crystal	space group	method	net moment [μB/atom]
KNi2P4	I4/mmm	GGA-PBEsol	0.00